Calculated properties

PBEsol+U predicts that orthorhombic AuBaCuP4 (space group Fdd2, no. 43) (remark: doubtful: it includes the strain energy of another functional's geometry) has a mixing energy relative to BaAu2P4 and BaCu2P4 in the Fddd structure of -2.780 meV per atom.